Computed values

r²SCAN predicts that an O atom (neighbours In at 2.12 Å (which has 4 O), In at 2.21 Å (6 O), In at 2.26 Å (5 O), In at 2.27 Å (6 O); 2.71 Å from the defect) at an O vacancy holding one H (charge 0; as H on metal; the missing O was bonded to 3 In; nearest metals In at 2.0 Å, In at 2.1 Å, In at 2.1 Å, Ga at 3.5 Å and In at 3.8 Å) in In-Ga-Zn oxide (amorphous, 3:1:1 metal atomic ratio) (remark: not checked against measurements; a learned potential made the glass; it may ionize in a larger cell; this form is never the stable one in HSE06) has an A_iso(¹⁷O) of -60.1 MHz, a ¹⁷O hyperfine principal value (smallest in magnitude) of -50.7 MHz, an oxygen-17 principal hyperfine parameter A of intermediate magnitude of -51.1 MHz and a ¹⁷O HFC tensor principal value of greatest magnitude of -78.3 MHz.
LAK on r2SCAN geometries gives an O atom (neighbours Ga at 1.78 Å (which has 3 O), Ga at 1.85 Å (4 O); H at 2.20 Å; 2.04 Å from the defect) at an O vacancy with one H 3.7 Å away (charge 0; as H on metal; the missing O was bonded to 3 Ga; the metals nearest to the vacant site are Ga at 1.5 Å, Zn at 2.1 Å, Ga at 2.6 Å, Ga at 3.1 Å and In at 4.0 Å) in amorphous In-Ga-Zn oxide (In:Ga:Zn = 1:4:1) (remark: not checked against measurements; a learned potential made the glass; this form is never the stable one in HSE06) an A_iso(¹⁷O) of -30.3 MHz, a ¹⁷O hyperfine principal value (smallest in magnitude) of -12.5 MHz, an oxygen-17 principal hyperfine parameter A of intermediate magnitude of -13.5 MHz and a ¹⁷O HFC tensor principal value of greatest magnitude of -64.9 MHz.